At the r2SCAN+rVV10 level, tetragonal Al1 Bi2 Ga1 (P$\bar{4}$m2) (keeping the GaAlSb$_{2}$ lattice) shows a calculated electronic band gap of 0.0 eV.
At the PBE level, trigonal Al1 In1 N2 (P3m1) (-1.5% axial strain in the [0001] direction) shows a calculated electronic band gap of 0.7 eV. Measurements on Al0.5In0.5N (alloy, wurtzite, P63mc) find an optical gap of 2.56 eV (film, sputtered on sapphire, degenerate n-type 10^20-10^21 cm-3, Burstein-Moss shifted).